Computed values

SevenNet-l3i5 (machine-learned potential) run on Co1 Fe1 Ni1 (space group P2/m, no. 10) finished: lowest optical phonon at the zone centre (negative if imaginary) = 74.97 cm⁻¹
LAK run on hexagonal ZnS, (10-10) surface plane, 13.3 Å film finished: ionization potential = 6.4 eV [experiment: ZnS (phase not stated): ionisation energy = 7.5 eV]
PBE+D3(BJ) run on HfZr3Se8 (space group P-3m1), sheet, 1 layer finished: hole mass (harmonic mean over directions) = 0.172 m_e
PBE run on FeB-type TiSi (space group Pnma, no. 62), (010) surface plane, 3.6 Å film finished: surface energy = 1.9 J/m²
PBEsol run on HfVN2 (space group P-6m2), (11-20) surface, 4.5 Å film finished: work function = 3.6 eV
PBEsol run on ordered Hg0.5Zn0.5Se0.5Te0.5 (space group R3m, no. 160) finished: lowest optical phonon at the zone centre (negative if imaginary) = 29.51 cm⁻¹
optB88-vdW run on AlBN2, O substituting for N (next to 2 B) in a sheet, 1 in 16 finished: work function = 2.1 eV
LDA run on InGa3Se4 (space group P3m1), Bi substituting for Se (site 4 of 4), 1 in 16 (remark: doubtful) finished: net spin moment of the cell = 0.000 μB, largest spin moment on one atom = 0.000 μB
PBE run on PrCuO2 (space group R-3m), (11-20) surface, 3.7 Å film finished: surface energy = 0.6 J/m²
PBE run on Lu1 O3 Y1 (space group R32, no. 155), neutral O vacancy defect (site 1 of 2), 30-atom cell, from the pure elements finished: formation energy = 6.6 eV
rVV10 run on As1 Sb1 Se3 (space group Pnma, no. 62) finished: lattice constant a = 12.66 Å, lattice constant b = 3.933 Å, lattice constant c = 10.98 Å
PBE+D3(BJ) run on Hf1 S1 Se1 (space group C2/m, no. 12) finished: hole mass (harmonic mean over directions) = 0.355 m_e
WC run on Co1 Ir2 (space group P-3m1, no. 164), (0001) surface plane, 6.4 Å film (remark: doubtful: it includes the strain energy of another functional's geometry) finished: surface energy = 2.2 J/m²
PBEsol run on ordered In0.75Ga0.25P0.25Sb0.75 (space group Cm, no. 8) finished: volume = 31 Å³ per atom
r2SCAN run on A-type La2O3, (11-20) surface plane, 3.9 Å film finished: ionization potential = 4.2 eV
PBE+D3(BJ) run on ordered NbS1.5Se0.5 (space group P-6m2, no. 187), neutral S vacancy defect (site 1 of 3), 36-atom cell, from the pure elements finished: formation energy = 2.7 eV